Crystal, Space group, System, Functional, Calculated largest spacing between adjacent energy levels near the Fermi level [eV], Calculated E_gap (HOMO-LUMO) [eV]
GaAl4N5, Cm, "neutral N vacancy (site 2 of 5), 50-atom cell", DFT (PBEsol), 2.544, 0.142